Calculated properties

At the PBEsol+D3(BJ) level, K6PbGeSe6 (Cm) (remark: doubtful: it includes the strain energy of another functional's geometry) shows a mixing energy relative to K3GeSe3 and K3PbSe3 in the C2/m structure of -2.422 meV atom⁻¹.